{"formula": "V_O in an a-SiO2 stack with Mo(110) electrodes on both sides and 1.8 excess O/nm²", "case": "1.7 Å from the electrode's outer plane at interface 1, at a site bonded to 2 Mo + 1 Si, 8.9×10¹³ per cm²", "xc": "r²SCAN", "remark": "one site in one model; only metastable here; includes a wider rearrangement of the stack; only its sign was checked against measurements", "change in the barrier to electrons at the gate electrode (positive when the effective work function goes up) [eV]": 0.14}
{"formula": "a 2-atom Ni cluster on bare β-Si3N4(0001)", "case": "lowest form found, unreacted with the surface", "xc": "HSE06+D3(BJ)//r2SCAN+rVV10", "remark": "the same calculation in r2SCAN+rVV10 missed its lab check; the surface is metastable, as it has a lower form", "cluster binding energy per atom vs. separated adatoms on the surface (positive = bound) [eV]": 0.03, "binding energy of one atom to the rest of the adsorbed cluster, relative to an isolated adatom (positive if bound) [eV]": 0.06, "average energy per atom needed to remove all atoms of the cluster from the surface to vacuum as free atoms [eV]": 3.99}
{"formula": "reduced-density amorphous InGaZnO4 (ρ = 5.24 g cm⁻³)", "case": "O atom (bonded to 2 In and 1 Zn; to 2 In, 1 Ga and 1 Zn without the defect; 2.72 Å from the defect) at an O vacancy (charge +2; the missing O was bonded to 1 In, 1 Ga and 1 Zn; nearest metals Ga at 2.1 Å, In at 2.4 Å, Zn at 2.4 Å, Zn at 2.8 Å and In at 3.2 Å)", "xc": "LAK on r2SCAN geometries", "remark": "such values missed their lab check; a learned potential made the glass", "¹⁷O NMR quadrupolar coupling parameter C_Q [MHz]": 5.55}
{"formula": "the gas-phase dissociative electron attachment e⁻ + Mn(MeCp)(CO)3 → Mn(CO)3 + MeCp⁻", "xc": "ωB97M-V//ωB97X-D3(BJ)", "remark": "not checked against measurements; the double hybrid and the other functionals disagree", "0 K thermochemical threshold energy [eV]": 3.04}
{"formula": "Mo-site La in free-standing 2H-MoS2 single layer", "xc": "HSE", "remark": "such values missed their lab check", "transition level ε(0/1-) measured from the VBM [eV]": 1.11, "transition level ε(0/1-) measured down from the CBM [eV]": 1.12, "vacuum-aligned ε(0/-1) [eV]": -5.27, "transition level ε(1-/2-) measured from the VBM [eV]": 2.02, "transition level ε(1-/2-) measured down from the CBM [eV]": 0.21, "vacuum-aligned ε(-1/-2) [eV]": -4.36}
{"formula": "the gas-phase dissociative ionization e⁻ + SiF2I → SiFI⁺ + F + 2 e⁻", "xc": "PBE0-D3(BJ)//ωB97X-D3(BJ)", "remark": "not checked against measurements", "0 K thermochemical threshold energy [eV]": 13.98}
{"formula": "gaseous SnCl2(NCO)", "case": "name: dichloro(isocyanato)tin", "xc": "ωB97M-V//ωB97X-D3(BJ)", "remark": "not checked against measurements", "AEA [eV]": 4.19}
{"formula": "wurtzite GaN", "sg": "P63mc", "case": "interstitial H, in the lowest form on its migration path", "xc": "HSE", "remark": "a rival form or path lies close; not checked against measurements", "relaxation volume at charge +1, Fermi level at the top of the valence band [Å3]": 7.0, "ΔV_rel (q = +1, EF = EC) [Å3]": 13.1}
{"formula": "free-standing (001)-cut slab of Pbca TiO2 (brookite) containing 3 layers of metal atoms", "case": "indexed on a 9.2 × 5.4 × 5.1 Å cell, bare", "xc": "r2SCAN+rVV10", "remark": "not checked against measurements; it may have no barrier to the lower form; only metastable; the k-mesh can miss a band edge", "two-surface average ionization energy (IE) [eV]": 6.91, "electron affinity referenced to the mean vacuum level of the two surfaces [eV]": 4.63, "computed band gap (counting any surface states) [eV]": 2.27}
{"formula": "the aqueous equilibrium [Co(HSO4)(H2O)5]⁺ ⇌ [Co(SO4)(H2O)5] + H⁺", "case": "ligand, in any protonation state: sulfate", "xc": "PBE0-D3(BJ)/SMD//B3LYP-D4 with no outer waters and a literature proton hydration energy", "remark": "the same calculation in ωB97M-V/SMD missed its lab check; the method's mean absolute error on like measurements is 4.1 log units", "acidity constant pK_a at 25 °C": -1.3}
{"formula": "Rh_3 cluster on the clean wurtzite ZnO(10-10) surface", "case": "lowest form found, unreacted with the surface", "xc": "rev-vdW-DF2", "remark": "the same calculation in r2SCAN+rVV10 missed its lab check; rests on an intact structure that is metastable against reacting with the surface", "binding energy of one atom to the rest of the adsorbed cluster, relative to an isolated adatom (positive if bound) [eV]": 1.97}
{"formula": "a-SiCN:H with 21 at.% H (modeled as Si46N32C26H28)", "case": "one Ne atom, at one cell's bottleneck, in a ring of 9 Si, 4 C and 5 N atoms, centred 1.45 Å from the nearest atom of the undisturbed glass, closest contact Ne to H 1.82 Å", "xc": "transition-state theory on r2SCAN+rVV10", "remark": "not checked against measurements; the glass is a bond-switching model; uncertain by an order of magnitude or more; a real film may be far more permeable", "log10 permeability coefficient (mol m⁻¹ s⁻¹ Pa⁻¹) for that cell at 25 °C, dilute gas": -31.1, "log10 permeability coefficient (mol m⁻¹ s⁻¹ Pa⁻¹) for that cell at 200 °C, dilute gas": -24.8, "log10 permeability coefficient (mol m⁻¹ s⁻¹ Pa⁻¹) for that cell at 400 °C, dilute gas": -21.5}
{"formula": "Hf-substituted perovskite SrTiO3 (1 Hf on Ti sites per 4 formula units)", "case": "(001) film clamped to the lattice of LaNiO3, space group P4, pseudocubic axes a ≤ b", "xc": "LDA", "remark": "not checked against measurements; for one orientation of the dopants; omits the quantum motion that keeps real SrTiO3 non-polar; includes local shifts around the defects", "mean Ti polar displacement ⟨ua⟩ [Å]": 0.000, "mean Ti polar displacement ⟨ub⟩ [Å]": 0.000, "site-averaged Ti polar displacement δc [Å]": 0.119}
{"formula": "T-phase (P42/nmc) HfO2 (110) film with 6 layers of metal ions and vacuum on both sides", "case": "indexed on a 3.6 × 3.6 × 5.2 Å cell, at -3% biaxial strain, bare", "xc": "r2SCAN+rVV10", "remark": "not checked against measurements; it may have no barrier to the lower form; only metastable", "mean cation–O bond length for 2-coordinate O at the surface [Å]": 2.01, "average net atomic charge (Bader) of surface oxygen with 2 cation neighbors [e]": -1.26, "mean cation–O bond length for 4-coordinate O at the surface [Å]": 2.20, "average net atomic charge (Bader) of surface oxygen with 4 cation neighbors [e]": -1.32}
{"formula": "the aqueous oxidation of the Si-Si bond of Si(SiH3)(OH)2-SiH3 (a cluster model of silicon) by H2O2 with NH3", "case": "3 further explicit waters, etchant at 1 mol/L, its parts already together, multistep oxidation", "xc": "ωB97M-V/C-PCM//B3LYP-D4", "remark": "this method missed its lab check", "ΔG‡ at 25 °C (maximum rise in G from the reactants or any prior minimum) [kJ/mol]": 54.6, "log10 of the reaction rate per bond in 1/s from the Eyring equation at 25 °C with the preassociated etchant complex at 1 M": 3.2}
{"formula": "gas-phase dissociative ionization e⁻ + Mo(iPr)Cl5 → MoCl5⁺ + iPr + 2 e⁻", "xc": "r2SCAN-D4//ωB97X-D3(BJ)", "remark": "not checked against measurements", "0 K thermochemical threshold energy [eV]": 9.33}